PBEsol run on BaAl3GaO7 in P63 (remark: doubtful: two programs disagree under PBEsol) finished: hole effective mass m_h* harmonically averaged over directions = 3.724 mₑ
r²SCAN run on IS2SbSr in P21/m finished: hole effective mass m_h* harmonically averaged over directions = 0.762 mₑ
HSEsol run on InS2SiTe, atomically thin sheet finished: hole effective mass m_h* harmonically averaged over directions = 0.646 mₑ
TASK run on Pt2Se5TeZr in Cm finished: hole effective mass m_h* harmonically averaged over directions = 0.858 mₑ
SCAN+rVV10 run on AsBi3O4Se3 in Amm2 (remark: doubtful) finished: hole effective mass m_h* harmonically averaged over directions = 0.465 mₑ
AK13 run on AlRbSe2 in Ama2 (remark: doubtful) finished: hole effective mass m_h* harmonically averaged over directions = 2.813 mₑ
PBEsol run on Al2B2GaN5 in Imm2 (remark: doubtful) finished: hole effective mass m_h* harmonically averaged over directions = 0.687 mₑ
r²SCAN run on LaNi4O10Y3 in Pm (remark: doubtful) finished: hole effective mass m_h* harmonically averaged over directions = 8.110 mₑ
vdW-DF-C09 run on Ba2CdP2 in Cmc21 finished: hole effective mass m_h* harmonically averaged over directions = 0.314 mₑ
r²SCAN run on C4CaCdN4S4 in C2 (remark: doubtful) finished: hole effective mass m_h* harmonically averaged over directions = 4.033 mₑ
PBEsol run on Au4In4Se5Te3 in P1 finished: hole effective mass m_h* harmonically averaged over directions = 0.469 mₑ, formation energy referenced to the I-42m phases of AuInTe2 and AuInSe2 = 1.811 meV atom⁻¹
r²SCAN run on AgCuLiPS4 in Aem2 (remark: doubtful) finished: hole effective mass m_h* harmonically averaged over directions = 0.815 mₑ
r²SCAN run on Ag2CdSiS3Te in Cm finished: hole effective mass m_h* harmonically averaged over directions = 0.771 mₑ
PBEsol run on Al2PN in Cm (remark: doubtful) finished: hole effective mass m_h* harmonically averaged over directions = 0.669 mₑ
r²SCAN run on Ag4GeS6Si in Cm finished: hole effective mass m_h* harmonically averaged over directions = 1.000 mₑ, median energy of optical transitions = 5.543 eV, formation energy referenced to the Cmc21 phases of Ag2GeS3 and Ag2SiS3 = -0.071 meV atom⁻¹
vdW-DF-C09 run on Hf3Pt2Se10 in C2/m finished: hole effective mass m_h* harmonically averaged over directions = 0.554 mₑ
BLYP run on Ba4CdO4S4Zn3 in Cm (remark: doubtful) finished: hole effective mass m_h* harmonically averaged over directions = 2.683 mₑ
PBEsol run on As10BaGe7P2 in P-1 finished: hole effective mass m_h* harmonically averaged over directions = 0.357 mₑ, formation energy referenced to the R-3 phases of BaGe7P12 and BaGe7As12 = 5.001 meV atom⁻¹
r²SCAN run on Mg3S5SeZn3 in P1 finished: hole effective mass m_h* harmonically averaged over directions = 0.575 mₑ, formation energy referenced to the R3 phases of Zn6S5Se and Mg6S5Se = 9.518 meV atom⁻¹
LDA run on AgI6NaTe in R3 (remark: doubtful) finished: hole effective mass m_h* harmonically averaged over directions = 1.342 mₑ
r²SCAN run on LiPSr in Pnma finished: hole effective mass m_h* harmonically averaged over directions = 0.418 mₑ, Voigt–Reuss–Hill shear modulus = 30.08 GPa, Young's modulus (Voigt–Reuss–Hill average) = 73.87 GPa, Γ-point frequency of the computational cell's topmost phonon branch = 377.9 1/cm, VRH Poisson's ratio = 0.228, polycrystalline longitudinal elastic wave velocity v_l = 5.172 km/s
r²SCAN run on BiBr6HgRb in P312 (remark: doubtful) finished: hole effective mass m_h* harmonically averaged over directions = 7.439 mₑ
PBEsol run on I4LiMnNa in I-4 finished: hole effective mass m_h* harmonically averaged over directions = 1.284 mₑ, Voigt–Reuss–Hill shear modulus = 1.82 GPa, Young's modulus (Voigt–Reuss–Hill average) = 5.00 GPa, elastic tensor component C11 = 8.80 GPa, elastic tensor component C12 = 4.49 GPa, elastic tensor component C13 = 6.00 GPa
HSEsol run on InO3Sb in R-3 (remark: doubtful) finished: hole effective mass m_h* harmonically averaged over directions = 1.591 mₑ